Calculated properties

Task: estimate the r2SCAN+rVV10 result for TaC(100)/PdSe2 monolayer (remark: the sheet didn't stay whole).
Answer: unrelaxed work of separation 1.35 J/m², spacing 2.71 Å, work function of the contact 3.68 eV and change of vacuum level on adding the sheet 1.11 eV

Q: What does r2SCAN+rVV10 give for CoSi2(111)/SnSe monolayer (remark: the sheet didn't stay whole)?
A: The unrelaxed work of separation is 1.03 J/m², the spacing is 2.43 Å, the work function of the contact is 5.29 eV and the change of vacuum level on adding the sheet is -0.850 eV.